{"compound": "Langmuir–Hinshelwood reaction of TaNF4* with H* yielding TaNF3* and HF* on N-terminated epsilon-TaN(10-11)", "method": "RPBE//rev-vdW-DF2", "remark": "a lower path, on which other bonds change too, may exist; a much lower path may exist; a reactant or product has no intact minimum", "reaction barrier referenced to the separately adsorbed reactants [eV]": 2.43}
{"compound": "CH3NH* decomposition to CH2NH* + H* over Mo/N-terminated β-Mo2N(001)", "method": "rev-vdW-DF2", "C-H bond length in the transition state (breaking bond) [Å]": 1.51, "modulus of the imaginary harmonic frequency of the transition structure on a rigid slab [1/cm]": 914, "net atomic Bader charges summed over the adsorbate in the transition state [e]": -0.75, "zero-point energy correction to the forward activation energy [eV]": -0.17}
{"compound": "gaseous ZrF4(NCMe)", "system": "name: (acetonitrile)tetrafluorozirconium", "method": "binary-encounter-Bethe (BEB) theory on Hartree-Fock orbitals with an ωB97M-V threshold", "remark": "not checked against measurements; its ionization threshold is unsure; Hartree-Fock's electronic state may differ from DFT's", "electron-impact ionization rate constant (Maxwellian EEDF, T_e = 2 eV) [m³/s]": 3.8e-17, "electron-impact ionization rate constant (Maxwellian EEDF, T_e = 3 eV) [m³/s]": 6e-16, "electron-impact ionization rate constant (Maxwellian EEDF, T_e = 5 eV) [m³/s]": 6.7e-15, "electron-impact ionization rate constant (Maxwellian EEDF, T_e = 10 eV) [m³/s]": 5.3e-14}
{"compound": "D1a WNi4", "system": "r2SCAN-relaxed structure", "method": "r²SCAN + Boltzmann transport with a constant mean free path", "remark": "this method missed its lab check", "ordinary R_H (B ∥ a, B → 0, 295 K) [×10⁻¹⁰ m³/C]": 0.737, "low-field ordinary Hall coefficient R_H at 295 K for B ∥ c [×10⁻¹⁰ m³/C]": 1.60, "direction-averaged initial slope dρ_H/dB of the ordinary Hall resistivity at 295 K (negative if electron-like) [×10⁻¹⁰ m³/C]": 1.02}
{"compound": "regular Zn-O bonding site near the all-amorphous interface of Al2O3 on InGa3Zn2O8", "system": "0.5 Å into the amorphous InGa3Zn2O8 from interface 2, total charge 0, reaction: among the atoms of Zn-O + H2O, a step that breaks O-Al, Al-O and O-H and forms In-O, O-Al and O-H", "method": "r²SCAN+rVV10", "remark": "one path at one site in one model; not checked against measurements", "E_FS − E_IS [eV]": 0.22}
{"compound": "Ti single atom + V_S(top) in free-standing 1H-MoS2 monolayer", "system": "adsorption site on approach from below", "method": "r²SCAN+rVV10", "remark": "this method missed its lab check", "z − z_mid, with z_mid the mid-plane of the sheet [Å]": -3.01}
{"compound": "single Cu atom adsorbed on Ru(0001) at a biaxial strain of −1.5%", "method": "transition-state theory on r²SCAN+rVV10", "remark": "not checked against measurements; the program warned about an electronic state", "hop frequency per pathway in the easiest direction at 25 °C [s⁻¹]": 2.3e+10, "hop frequency per pathway in the easiest direction at 100 °C [s⁻¹]": 5.5e+10}
{"compound": "gas-phase dissociative electron attachment e⁻ + HfCl2(OtBu) → HfCl2⁻ + OtBu", "method": "r²SCAN-D4//ωB97X-D3(BJ)", "remark": "not checked against measurements", "thermochemical threshold at 0 K [eV]": 4.23}